Computed values

## monoclinic ScSb$_{3}$Ga$_{4}$O$_{12}$ [No. 3]
DFT-HSE06 results
remark: doubtful: the cell and its end members may not have kept one structure
excess enthalpy over a mechanical mixture of Pcca ScGaO$_{3}$ and Pcca SbGaO$_{3}$: 17.21 meV per atom

## monoclinic Sc$_{3}$SbGa$_{4}$O$_{12}$ [No. 3]
MACE-MPA-0+D3(BJ) (machine-learned potential) results
remark: doubtful: the cell and its end members may not have kept one structure
excess enthalpy over a mechanical mixture of Pcca ScGaO$_{3}$ and Pcca SbGaO$_{3}$: 9.862 meV per atom